DFT results

CaCu₉Ga₄ in I4/mcm
functional: r2SCAN, with independent particles
film extinction coefficient at 193 nm: 1.74
film RI at 193 nm: 1.13

LiPrTe in P4/nmm
functional: r2SCAN, with independent particles
film extinction coefficient at 193 nm: 2.09
film RI at 193 nm: 1.67
thickness for OD 3 at 193 nm: 52 nm

HgBiAs in Cm
functional: r2SCAN, with independent particles
film extinction coefficient at 193 nm: 1.66
film RI at 193 nm: 0.73

Au₆Cd₈Al in R3̄
functional: r2SCAN, with independent particles
film extinction coefficient at 193 nm: 1.22
film RI at 193 nm: 0.86
thickness for OD 3 at 193 nm: 93 nm